First-principles data

the RPA on the rivals' mixture (on r2SCAN's orbitals) run on tetragonal zirconium oxide Zr2O3 (P-4m2) finished: ΔE_RPA relative to the competing phase mixture = 24 meV atom⁻¹
the RPA on the rivals' mixture (on r2SCAN's orbitals) run on hexagonal scandium silicide Sc3Si5 (P-62m) finished: ΔE_RPA relative to the competing phase mixture = 56 meV atom⁻¹
the RPA on the rivals' mixture (on r2SCAN's orbitals) run on hexagonal hafnium tungsten carbide HfWC2 (P6_3/mmc) finished: ΔE_RPA relative to the competing phase mixture = -8 meV atom⁻¹
the RPA on the rivals' mixture (on r2SCAN's orbitals) run on rhombohedral bismuth scandium sulfide BiScS3 (R3m) finished: ΔE_RPA relative to the competing phase mixture = 87 meV atom⁻¹
the RPA on the rivals' mixture (on r2SCAN's orbitals) run on monoclinic platinum tin oxide Pt3SnO8 (P2/m) finished: ΔE_RPA relative to the competing phase mixture = 35 meV atom⁻¹